First-principles data

Crystal	Symmetry	System	Theory	Remark	Result
a-In-Zn-O (cation ratio In:Zn = 1:2)	-	O atom (bonded to 1 In and 3 Zn at 1.95 to 2.13 Å), defect-free, melt-quenched sample 2	r2SCAN with semicore states	such values missed their lab check; a learned potential made the glass	¹⁷O C_Q 1.84 MHz
hydroxylated (-111) surface of monoclinic ZrO<sub>2</sub>, with 4.5 bridging OH groups per nm²	-	reaction BuSH → SBu* + H* (by S-H scission; BuSH = butanethiol), 1.33 nm² surface unit cell, gas-phase pressure of 10 Pa	transition-state theory on r2SCAN+rVV10	this method missed its lab check on sticking probabilities; includes a rearrangement of the surface; the product can fall back, so it assumes a further step that takes 1 s	log₁₀ of the net reaction rate per surface site (s⁻¹) at 150 °C, side reactions ignored 0.1; log₁₀ of the net reaction rate per surface site (s⁻¹) at 250 °C, side reactions ignored -2.5; log₁₀ of the net reaction rate per surface site (s⁻¹) at 350 °C, side reactions ignored -4.4; log₁₀ of the net reaction rate per surface site (s⁻¹) at 450 °C, side reactions ignored -5.7
CO<sub>2</sub> adspecies on the Si termination of Mo<sub>5</sub>Si<sub>3</sub>(110)	-	-	r2SCAN+rVV10//rev-vdW-DF2	the same calculation in rev-vdW-DF2 missed its lab check	adsorption energy (negative values indicate binding) -0.72 eV; formation energy E<sub>f</sub> with respect to gaseous H<sub>2</sub>O, CH<sub>4</sub> and H<sub>2</sub> 1.61 eV
alpha-Al2O3	R-3c	Ge migration by the vacancy mechanism, path: the lowest for long-range travel within one plane, on Al's site, paired with a vacancy of Al, charge -2	r2SCAN	not checked against measurements	migration energy ΔE<sub>m</sub> 2.27 eV
a-In-Zn-O (cation ratio In:Zn = 1:1)	-	O atom (bonded to 1 In and 3 Zn; 3.38 Å from the defect) at an O vacancy (charge +2; the missing O was bonded to 1 In and 3 Zn; nearest metals Zn at 2.0 Å, Zn at 2.2 Å, Zn at 2.5 Å, In at 2.6 Å and Zn at 3.4 Å)	HSE06 on r2SCAN geometries	such values missed their lab check; a learned potential made the glass	¹⁷O C_Q 2.52 MHz
amorphous InGaZnO4 (cooled at 3 K/ps)	-	O atom (bonded to 1 In, 2 Ga and 1 Zn; 2.90 Å from the defect) at an O vacancy (charge +2; the missing O was bonded to 1 In, 1 Ga and 1 Zn; nearest metals Zn at 2.3 Å, Zn at 2.8 Å, Ga at 3.0 Å, Ga at 3.0 Å and In at 3.2 Å)	LAK on r2SCAN geometries	such values missed their lab check; a learned potential made the glass; the sign means little, as η is near 1	¹⁷O C_Q -2.54 MHz
CH<sub>3</sub>Br adspecies on the Si termination of TaSi<sub>2</sub>(10-12)	-	-	optB88-vdW//rev-vdW-DF2	the same calculation in rev-vdW-DF2 missed its lab check on binding energies	ΔG of adsorption at 200 °C and a pressure of 10 Pa, harmonic adsorbate model 0.66 eV; ΔG of adsorption at 300 °C and a pressure of 10 Pa, harmonic adsorbate model 0.88 eV; ΔG of adsorption at 400 °C and a pressure of 10 Pa, harmonic adsorbate model 1.09 eV
polar o-Hf<sub>0.5</sub>Zr<sub>0.5</sub>O<sub>2</sub> with 12.5% of the cations replaced by In and 3.12% of the O sites left vacant as compensation	-	fully relaxed (zero stress), one Hf<sub>14</sub>Zr<sub>14</sub>In<sub>4</sub>O<sub>62</sub> SQS realization, single ferroelectric domain, Voigt axes 1 ∥ long lattice vector and 3 ∥ P counted from fluorite	PBEsol	not checked against measurements; functionals disagree widely	e33 -0.57 C/m2
amorphous In2O3	-	O atom (neighbours In at 2.06 Å (which has 6 O), In at 2.11 Å (6 O), In at 2.17 Å (5 O)), defect-free, quenched sample 3, 1 eV broadening, energy scale calibrated to ZnO's measured peak	r2SCAN with half a core hole	such values missed their lab check; a learned potential made the glass	E<sub>onset</sub> (O K-edge, σ = 0.25 Mb) 530.85 eV; center of mass of the O K-edge XAS spectrum between 528 and 548 eV 538.37 eV; photon energy of the 1st of 3 absorption maxima at the oxygen K edge 533.2 eV; O K-edge photoabsorption peak location (no. 2 of 3) 537.5 eV; energy of the 3rd of 3 absorption maxima at the oxygen K edge 540.2 eV
single Ga atom on freestanding pristine monolayer 1T-HfS<sub>2</sub>	-	adsorption minimum, periodically repeated 48-atom sheet	r2SCAN+rVV10	the spin state depends on the k-mesh	highest occupied eigenvalue aligned to the electrostatic vacuum potential on the atom's side -4.84 eV; LUMO level, with the atom-side vacuum level as zero -4.77 eV
Ge	Fd-3m, No. 227	fully relaxed (001)[100] shear deformation	r2SCAN	-	shear modulus G at small strain 67 GPa
amorphous SiO<sub>2</sub> surface bearing 4.1 OH groups per nm²	-	reaction O-[C4H12NSi]* + Hf(NO3)4 → O-Hf(NO3)3* + [C4H12NSi]NO3 at a full inhibitor layer of bis(dimethylamino)dimethylsilane (bound by SiMe2(NMe2)2 + H* → SiC4H12N* + C2H7N; 2.1 per nm²), less one molecule per cell,, 1.45 nm² surface unit cell, gas-phase pressure of 10 Pa	transition-state theory on optB88-vdW//r2SCAN+rVV10	not checked against measurements; one patch of a glass that a learned potential made; the reference layer relaxed to a lower form; the slab has a lower form; with estimated vibrations	log₁₀ of the net reaction rate per surface site (s⁻¹) at 150 °C, side reactions ignored -14.3; log₁₀ of the net reaction rate per surface site (s⁻¹) at 250 °C, side reactions ignored -12.1; log₁₀ of the net reaction rate per surface site (s⁻¹) at 350 °C, side reactions ignored -10.5
an isolated pair of neutral P and Cr atoms	-	lowest electronic state found, head-on collision, by centre-of-mass energy	scalar-relativistic r2SCAN	not checked against measurements	minimum approach distance at an energy of 1 eV 1.645 angstrom; minimum approach distance at an energy of 3 eV 1.559 angstrom; minimum approach distance at an energy of 10 eV 1.388 angstrom; minimum approach distance at an energy of 30 eV 1.163 angstrom; minimum approach distance at an energy of 100 eV 0.908 angstrom; minimum approach distance at an energy of 300 eV 0.687 angstrom
CHOH adsorbed on Mo(110) precovered with 7.1 F per nm²	-	1.12 nm² cell	rev-vdW-DF2	this method missed its lab check on clean surfaces; the layer rearranges into a higher form than its reference, and a lower one may exist; an adsorbed state may be short-lived	shift in adsorption energy vs. the clean surface (positive if weaker) 0.39 eV
O vacancy near the amorphous HfO<sub>2</sub>/amorphous InGa<sub>3</sub>Zn<sub>2</sub>O<sub>8</sub> interface	-	site with 1 Ga and 3 In neighbors in amorphous InGa<sub>3</sub>Zn<sub>2</sub>O<sub>8</sub>, 4.0 Å away from interface 2	HISS	one site in one model; a metastable level in HSE06; the glass itself may hold the carrier; the defect moves or rebonds away from this site; includes a wider rearrangement of the stack; not converged with the cell's size; the same calculation in HSE06 missed its lab check	(+1/0) charge transition level above the VBM of amorphous InGa<sub>3</sub>Zn<sub>2</sub>O<sub>8</sub> 3.26 eV
decomposition of adsorbed AlH(CH<sub>3</sub>)<sub>2</sub> to adsorbed Al(CH<sub>3</sub>)<sub>2</sub> and adsorbed H on aluminum-terminated θ-CuAl<sub>2</sub>(001) with 21.9 preadsorbed copper atoms per square nanometer	-	lateral cell area: 1.46 nm²	r2SCAN+rVV10//rev-vdW-DF2	the same calculation in rev-vdW-DF2 missed its lab check on clean surfaces' barriers; the layer has a lower arrangement that the search missed; the barrier may be too high, as the path starts above the reactants' lowest state; the surface itself rearranges; counts from the reactant's rearranged layer; the layer is metastable; the top lies below the separated reactants or products	transition-state energy relative to the gas-phase reactant -2.92 eV; change in transition-state energy from the clean surface, with both energies relative to the gas -1.82 eV
Ti(NH<sub>3</sub>)Br<sub>3</sub>* → TiBr<sub>3</sub>* + NH<sub>3</sub>* on N/Ti-terminated TiN(100)	-	-	rev-vdW-DF2	this method puts whole depositions too far uphill	surface reaction energy ΔE, each adsorbate in its own cell 0.28 eV
single Hf-for-Si substitution 3.1 Å beneath the terminating Ni layer of δ-Ni<sub>2</sub>Si(100)	-	c > a > b cell setting	r2SCAN+rVV10 on rescaled rev-vdW-DF2 geometries	the same calculation in rev-vdW-DF2 missed its lab check on pure metals; metastable, as a structure with a displaced host atom lies lower; reference state: metastable, as a structure with a displaced host atom lies lower	solute segregation energy (zero at the corresponding site 3.5 Å deep, negative where this site is more stable) -0.10 eV
O-site vacancy in 2:1 In:Ga amorphous oxide (cation atomic ratio)	-	180-atom cell, configuration 7	HSE06 (relaxed in HSE06) + transition-state theory with r2SCAN prefactors	a learned potential made the glass; not checked against measurements; corrected for the glass's own relaxation	log10 of the defect diffusion coefficient in cm²/s for charge state +2 at 100 °C -18.7; log10 of the defect diffusion coefficient in cm²/s for charge state +2 at 200 °C -15.1; log10 of the defect diffusion coefficient in cm²/s for charge state +2 at 300 °C -12.7; log10 of the defect diffusion coefficient in cm²/s for charge state +2 at 400 °C -11.0
substitutional Al_Hf in a Mo(110)/m-HfO<sub>2</sub>(010)/Mo(110) stack with 5.6 excess O atoms per nm²	-	interface 1, m-HfO<sub>2</sub> side, 3.3 Å from the electrode's surface plane, site bonded to 7 O, 9.4×10¹³ /cm²	LAK	one site in one model; includes another atom's leaving its site	Bader electrons gained by the electrode from the defect -0.53; net atomic charge of Al from Bader analysis 2.59 e
gas-phase dissociation Ti(vinyl)4⁻ → Ti(vinyl)3 + C2H3⁻	-	-	ωB97M-V//ωB97X-D3(BJ)	not checked against measurements	dissociation energy D_0 3.18 eV
zinc-blende SiGe	F-43m	Cd on Si's site, an ordered alloy, net spin 1 μB at charge -1 and 0 μB at charge -2	DD-r2SCAN	such values missed their lab check	0 K emission peak width (FWHM) for capture of a CBM electron by the -1 charge state 0.12 eV; PL band width W(0 K) for hole capture by the -2 state 0.06 eV
bare Cu(100)	-	ordered monolayer of the alkyne C14H26 (R-C≡CH → RCC* + ½ H2, R = dodecyl), 5.26 molecules per nm², 2 per cell	r2SCAN+rVV10 on rev-vdW-DF2 geometries	not checked against measurements	reaction energy per molecule relative to the uncoated surface and gas-phase molecules (negative = favorable) -2.28 eV; substrate work function before coating 4.66 eV
gaseous Sb(NH2)2	-	name: diamidoantimony	r2SCAN-D4//ωB97X-D3(BJ)	not checked against measurements	vertical ionization energy 6.89 eV; adiabatic ionization energy 6.45 eV; vertical electron affinity 0.22 eV; adiabatic electron affinity E<sub>ea</sub> 0.79 eV; first VDE of the corresponding monoanion 1.01 eV
reaction in which two HF molecules split the Si–C bond of Si(OSiH<sub>3</sub>)<sub>3</sub>–CH<sub>3</sub> (a cluster model of a low-dielectric-constant organosilicate) in water	-	microsolvated by 3 additional H2O, c(preassociated etchant) = 1 mol/L, associative path	PBE0-D3(BJ)/SMD//B3LYP-D4	this method missed its lab check; the change with temperature is unreliable	log₁₀(k<sub>TST</sub>/s⁻¹) per bond (80 °C, [preassociated etchant] = 1 M) -15.5
gas-phase dissociative ionization e⁻ + TeH(NHMe) → TeH + NHMe⁺ (rearranged) + 2 e⁻	-	-	r2SCAN-D4//ωB97X-D3(BJ)	not checked against measurements	thermodynamic threshold energy at 0 K 7.88 eV
beta-Si3N4	P63/m	interstitial H, charge 0, spin 1/2, about C3h symmetry, nucleus: Si with 4 N at 1.73 to 1.74 Å, 3.06 Å from the atom with the most spin, mean of 6 alike	r2SCAN on HSE06 geometries	this charge is never the stable one; the isotropic part lacks core polarization	isotropic hyperfine interaction with the ²⁹Si nucleus -0.07 MHz; axial component b of the ²⁹Si hyperfine tensor (A∥ = a + 2b) -0.64 MHz
Si-terminated bare CoSi<sub>2</sub>(111) surface (outermost trilayer Si-Co-Si)	-	C atom (in CH3; bonded to 3 H, and to Si of the surface) of reacted ZnMe2 (split into CH3Zn (on Co) and CH3 (on Si)), surface concentration Γ = 0.91 nm⁻²	r2SCAN ΔSCF on r2SCAN+rVV10 geometries	not checked against measurements; other products may be lower	core-level C 1s binding-energy shift (relative to C bonded to 3 H and Zn in gaseous ZnMe2, after adding the adsorbate-free surface's work function) -1.11 eV; initial-state part of the C 1s shift (relative to C bonded to 3 H and Zn in gaseous ZnMe2, after adding the adsorbate-free surface's work function) 1.32 eV; final-state (screening) part of the C 1s shift (relative to C bonded to 3 H and Zn in gaseous ZnMe2, after adding the adsorbate-free surface's work function) -2.43 eV
NiSi	Pnma, No. 62	randomly distributed Si_Ni substitutional defects, 3.1 defects per 100 lattice sites, i.e. 6% of the Ni sublattice	r2SCAN on PBEsol geometries	a cell changed shape, which a film might not allow	density of states at the Fermi level 0.31 states/(eV atom)
two-atom system of uncharged F and Cl in free space	-	lowest electronic state found, unrestricted calculation	scalar-relativistic r2SCAN	-	excess of α over β electrons at an interatomic distance of 0.1 Å 2; excess of α over β electrons at an interatomic distance of 0.125 Å 2; excess of α over β electrons at an interatomic distance of 0.15 Å 2; excess of α over β electrons at an interatomic distance of 0.2 Å 2; excess of α over β electrons at an interatomic distance of 0.25 Å 2; excess of α over β electrons at an interatomic distance of 0.3 Å 2
one Co atom on free-standing monolayer 1H-MoSe2 with a vacancy of one Mo and three of its Se neighbours (cut from the upper face)	-	-	r2SCAN+rVV10	this method missed its lab check	binding energy at the global-minimum site with respect to the free atom, positive if bound 4.94 eV; energy change on moving one Co atom from the bulk to its most stable site -0.05 eV; ΔE<sub>min</sub> (ref. adatom on pristine sheet) -2.94 eV
cyclo[C(C(CH)(CH<sub>2</sub>))CCHC(CH<sub>2</sub>)CHCH]* → cyclo[C(C(C)(CH<sub>2</sub>))CCHC(CH<sub>2</sub>)CHCH]* + H* on Ru(10-15)	-	-	harmonic transition-state theory on rev-vdW-DF2	this method missed its lab check on barriers	log10 k<sub>f</sub>(200 °C) in s⁻¹ 5.5; log10 k<sub>f</sub>(300 °C) in s⁻¹ 6.9; log10 k<sub>f</sub>(400 °C) in s⁻¹ 8.0; lg(k<sub>rev</sub>/s⁻¹) at 300 °C, site-normalised, unit coverages 3.9